FeZnP2O7 in No. 2, 300 K; r2SCAN+U; frequency ω at which the normalized cumulative κ_L reaches 50% 77 cm^-1; frequency ω at which the normalized cumulative κ_L reaches 90% 242 cm^-1
LaB2O4Cl in No. 2; r2SCAN; E_form -2.96 eV per atom
AuSbO3 in No. 12; r2SCAN; mean onsite force constant of the gold atoms 169 N/m; mean onsite force constant of the antimony atoms 555 N/m; mean onsite force constant of the oxygen atoms 245 N/m
W2Mg4O9 in No. 15; HSE06; ion-clamped dielectric constant 3.91; refr. index 1.98; double refraction 0.085; reflectivity below the band gap 0.108; electronic contribution to the polarizability 18.9 Å³ per formula unit
MoNaCs2Br6 in No. 225; r2SCAN+U+rVV10; root-mean-square displacement of Cs along one axis at 0 K 0.053 Å; root-mean-square displacement of Na along one axis at 0 K 0.071 Å; root-mean-square displacement of Mo along one axis at 0 K 0.039 Å; root-mean-square displacement of Br along one axis at 0 K 0.057 Å
GaBiS3 in No. 40; r2SCAN and r2SCAN+rVV10 (remark: signs depend on the cell's orientation); bare electronic contribution to r23 -1.83 pm/V; bare electronic contribution to r42 -1.39 pm/V; bare electronic contribution to r51 -0.97 pm/V; bare electronic contribution to r33 0.68 pm/V; bare electronic contribution to r13 -0.89 pm/V
MoYO3 in No. 62, 300 K; r2SCAN+U; median mean free path Λ of thermal energy carriers 2.1 nm; median speed of heat-carrying phonons 2.5 km s⁻¹; median phonon lifetime (heat-carrying modes) 0.90 ps
ScPS4 in No. 2, conduction electrons; HSE06+SOC; thermopower at 600 K for a doping level of 1e+18 cm⁻³ -650 μV K⁻¹; thermopower at 600 K for a doping level of 1e+19 cm⁻³ -452 μV K⁻¹; thermopower at 600 K for a doping level of 1e+20 cm⁻³ -256 μV K⁻¹; thermopower at 600 K for a doping level of 1e+21 cm⁻³ -81 μV K⁻¹